First-principles data

BeBrCl [Ima2]
functional: r2SCAN+rVV10
E_f: -1.41 eV per atom

Sr3TiNb2O9 [P-3m1]
functional: r2SCAN+U
E_f: -3.28 eV per atom

ScCoSb [P-62m]
functional: DFT-r2SCAN
E_f: -0.60 eV per atom

SrMn4P2 [Cmmm]
functional: DFT-r2SCAN
E_f: -0.62 eV per atom

Y4RuIn [F-43m]
functional: DFT-r2SCAN
E_f: -0.43 eV per atom

Sr2ScMg3Sn4 [P-4m2]
functional: DFT-r2SCAN
E_f: -0.53 eV per atom

MgRuF6 [R-3]
functional: DFT-r2SCAN
E_f: -2.68 eV per atom

V6MnSi [Pm-3]
functional: DFT-r2SCAN
E_f: -0.29 eV per atom

SrTiNi2 [P4/mmm]
functional: DFT-r2SCAN
E_f: -0.06 eV per atom

V2Ni21B6 [Fm-3m]
functional: DFT-r2SCAN
E_f: -0.27 eV per atom

Rh2ZrGa [I4/mmm]
functional: DFT-r2SCAN
E_f: -0.94 eV per atom

SbO(AsO4) [C2/c]
functional: DFT-r2SCAN
E_f: -1.38 eV per atom